{"compound": "Nb-site Zr in amorphous Ni60Nb40", "system": "avg. over sites", "method": "PBEsol on r²SCAN geometries", "remark": "not checked against measurements; a learned potential made the glass; only 2 sites gave a value; sites were chosen for an easy hop of the host's atom", "binding energy to a neighboring Nb vacancy (positive = attractive) [eV]": 0.16, "vacancy exchange barrier with a neighboring Nb vacancy [eV]": 0.40}